{"formula": "silver solute at the Σ11[1-10](113) symmetrical tilt grain boundary in face-centered cubic copper", "case": "1 solute atom per 0.85 nm²", "xc": "PBEsol", "remark": "the same calculation in r2SCAN missed its lab check", "minimum segregation energy over all sites, relative to a substitutional site in bulk Cu (negative if bound) [eV]": -0.25}